Within DFT-r2SCAN, Sb₂Te₅ (space group #43) is found to have an energy of formation of 0.01 eV per atom.

Within DFT-PBEsol, Ag2SiTe3 (space group Imm2) is found to have an energy of formation of -0.01 eV per atom.